InGaZnO4 quenched into the amorphous state at 3 K ps⁻¹, O atom (bonded to 2 Ga and 2 Zn at 1.91 to 2.19 Å), pristine structure from quench run 3
functional: HSE06 on r²SCAN geometries
remark: such values missed their lab check; a learned potential made the glass
quadrupole coupling C_Q of ¹⁷O: -3.37 MHz